Simulation summary

diamond cubic Si (space group Fd-3m), S on Si's site next to interstitial C, charge +1, spin 1/2, about Cs symmetry, nucleus: Si with 4 Si at 2.35 Å, 5.43 Å from the atom with the most spin, mean of 2 alike by DD-PBE0 on HSE06 geometries (remark: the isotropic part lacks core polarization) → isotropic hyperfine interaction with the ²⁹Si nucleus -3.15 MHz, axial component b of the ²⁹Si hyperfine tensor (A∥ = a + 2b) -1.11 MHz
4H-SiC, titanium-for-silicon substitution, 4H polytype, charge -1, spin 1/2, on the quasi-cubic site of Si, about C1 symmetry, nucleus: Si with 4 C at 1.84 to 1.91 Å, 3.02 Å from the atom with the most spin by DFT-HSE06 (remark: not fully relaxed; sensitive to the k-mesh; rough, as it's sensitive to the k-mesh; the isotropic part lacks core polarization) → isotropic hyperfine interaction with the ²⁹Si nucleus -42.1 MHz, axial component b of the ²⁹Si hyperfine tensor (A∥ = a + 2b) -1.08 MHz